Calculated properties

At the DFT-r2SCAN level, rock-salt cadmium selenide shows an energy relative to the wurtzite structure of 106.8 meV/atom.
According to DFT-r2SCAN, zinc-blende CdS (F-43m) has an energy relative to the wurtzite structure of 2.68 meV/atom.
According to PBE+D3, 3C-silicon carbide (remark: doubtful: it includes the strain energy of another functional's geometry) has an energy relative to the wurtzite structure of -5.10 meV/atom.